Computed values

1. Ag on the Si site at the (112)[11̄0] symmetric tilt grain boundary in C11b MoSi₂, substituting on the most compressed Si site, one solute atom per 0.82 nm²: r²SCAN (remark: not checked against measurements) impurity segregation energy with respect to a substitutional lattice site in bulk MoSi₂ (negative if bound) -0.04 eV